| Formula | Space group | System | Functional | Remark | Result |
|---|---|---|---|---|---|
| CdHgSeTe | Pmm2 | +3% biaxial strain in the (010) plane, other dimensions held | r2SCAN | - | E_strain 15.90 meV per atom; average in-plane stress (tensile positive) 2.580 GPa |
| Fe5Ta3 | #155 | - | PBEsol | - | E_form -0.10 eV/atom |
| H6VO3F3 | R3m | at 6 GPa | LDA+U | - | direction-averaged hole mass m_h (harmonic mean) 4.410 m0; maximum spin magnetic moment on a single atom 1.839 μ_B |
| URbF6 | #148 | - | LDA+U | doubtful | G_Hill 11.66 GPa; Young's modulus (Voigt–Reuss–Hill average) 30.19 GPa; elastic stiffness coefficient c11 57.97 GPa; elastic stiffness coefficient c12 18.81 GPa; elastic stiffness coefficient c13 4.87 GPa; elastic stiffness coefficient c33 50.10 GPa |
| BaRhSeO6 | P312 | - | r2SCAN | doubtful | E_form -1.43 eV/atom |
| CN2OSe2 | #19 | - | r²SCAN+D3(BJ) | - | calculated bandgap energy 1.28 eV |
| IrCr2 | #227 | (001) in-plane biaxial strain of +0.5% | PET-OMAD-S (machine-learned potential) | - | volume 12.0 Å3/atom |
| PdCo4Fe3 | #6 | - | EAM (force field) | - | volume 11.7 Å3/atom |
| CoFe3Nb2 | #194 | at a pressure of 12 GPa | MS-PBEl | doubtful | magnetization M 0.45 Bohr magnetons per atom |
| Nb2TaSiC4 | #156 | P3m1 chemical order, 20% hetero-pairs | HSE06 | - | electronic density of states near the Fermi level (within about 0.4 eV) 0.341 states/eV per atom |
| LaAgRb2Cl6 | #225 | in the Cs2AgLaCl6 lattice | PBEsol | - | lowest ω_opt(Γ) (< 0 if imaginary) -52.49 1/cm; direction-averaged optical dielectric constant 3.102; n_avg (long-wavelength limit, mean over directions) 1.761; birefringence Δn (n_e − n_o) 0.000 |
| CaBa3Si2O9 | #164 | - | r2SCAN | - | electronic density of states near the Fermi level (within about 0.4 eV) 0.623 states/eV per atom |